First-principles data

At the PBEsol level, L12 Ni3Sn [Pm-3m] (+1.5% biaxial strain in the (001) plane) shows a minimum optical phonon frequency ω_min at the Γ point (imaginary modes negative) of 136.8 cm^-1. At the SevenNet-l3i5 (machine-learned potential) level, silver sodium indium bromide (Ag2NaInBr4) [P2/m] (remark: doubtful: it relaxed to a cell whose proportions differ from the given one's by over 8%) shows a formation energy per atom of -0.77 eV per atom. According to HSE03, indium aluminum antimonide (InAl4Sb5) [I-4m2] (-2.4% biaxial strain in the (001) plane, other dimensions held) has a computed energy gap of 1.39 eV. According to PBEsol, barium calcium telluride (Ba4CaTe5) [I4/mmm] has a computed Eg (direct) of 1.402 eV. At the OFR2 level, L21 MnCo2Al shows a volume of 11.1 Å^3/atom. According to PBEsol, vanadium molybdenum silicide (VMoSi) [Ima2] (on the lattice of TiMoSi) has a DOS near EF (about ±0.2 eV) of 1.028 states/eV per atom, a ħω_p (directional average) of 3.523 eV and a directionally averaged resistivity–mean free path product of 11.27 10⁻¹⁶ Ω m². According to PBEsol, AuHg2BSe4 [I-4] (remark: without LO-TO splitting) has a highest-frequency Γ mode without LO–TO splitting of 526 cm^-1. According to rev-vdW-DF2, ZrW2S5Se [Cm] (+2.25% biaxial strain in the (001) plane) has a mean in-plane normal stress in the tension-positive convention of 2.405 GPa.